First-principles data

r2SCAN meta-GGA predicts that a cadmium oxide(001) slab (P42/mnm, #136) (3.6 Å thick) has an ionization potential of 6.14 eV.
r2SCAN meta-GGA predicts that a K2PtC2(11-20) slab (P-3m1, #164) (5.1 Å thick) has an ionization potential of 1.21 eV.
rev-vdW-DF2 gives a sheet of 2H-WTe2 (P63/mmc) (4 layers) an ionization potential of 4.80 eV.
DFT (PBE) predicts that a 2D sheet of HfSSe (P3m1, #156) (4 ML) (remark: doubtful) has an ionization potential of 5.75 eV.
r2SCAN meta-GGA gives an InGaAl2N4(100) slab (I-4, #82) (11.3 Å thick) an ionization potential of 5.04 eV.
r²SCAN+D4 gives the (100) surface of In2GaSb2As (Imm2) (8.8 Å film) an ionization potential of 4.81 eV.
DFT (PBE) predicts that an alpha-quartz silica(0001) slab (7.3 Å thick) has an ionization potential of 8.49 eV. Measurements on SiO2 (amorphous) find an ionisation energy of 9.4 eV.
LAK predicts that an ordered Ga0.5Al0.5P(11-20) slab (P3m1, #156) (7.8 Å thick) has an ionization potential of 6.09 eV.
DFT (PBEsol) gives the (100) surface of BiSi2NbO8 (I-4m2) (10.2 Å film) an ionization potential of 6.48 eV.
DFT-LDA gives a 4H-germanium(0001) slab (slab thickness 6.6 Å, H-passivated) an ionization potential of 4.74 eV.
r²SCAN+D4 predicts that a 2D sheet of Bi2Te2S (R-3m, #166) (3 ML) has an ionization potential of 5.14 eV.
DFT (PBEsol) gives an ordered Ge0.5Si0.5O2(100) slab (Cmmm, #65) (12.1 Å thick) an ionization potential of 8.04 eV.
DFT (PBEsol) predicts that a Sr2MgH6(10-10) slab (P-3m1, #164) (9.4 Å thick) has an ionization potential of 2.77 eV.
HSE06@PBE predicts that a 6H-zinc sulfide(10-10) slab (P63mc, #186) (7.7 Å thick) has an ionization potential of 5.84 eV. As measured, ZnS (phase not stated) has an ionisation energy of 7.5 eV.
DFT (PBEsol) predicts that an ordered Mg0.5Zn0.5O(11-20) slab (P3m1, #156) (8.2 Å thick) has an ionization potential of 5.76 eV.
PBEsol+D3(BJ) gives a (010) film of KO3Cl (about 11 Å thick) an ionization potential of 6.75 eV.